Calculated properties

compound  case  theory  intrinsic atomic orbital charge on Co [e]  intrinsic atomic orbital charge on the 1-hydroxyethane-1,1-diphosphonate ligand [e]  mean intrinsic atomic orbital charge per water ligand [e]  intrinsic atomic orbital charge on the most positive H [e]
aqueous [Co(C2H6O7P2)(H2O)4]⁺  octahedral, singlet, ligand bound by 2 phosphoryl O, protonated at alcohol O and phosphoryl O ×2; ligand, in any protonation state: 1-hydroxyethane-1,1-diphosphonate  ωB97M-V/SMD//B3LYP-D4 with no outer waters  1.50  -1.19  0.17  0.453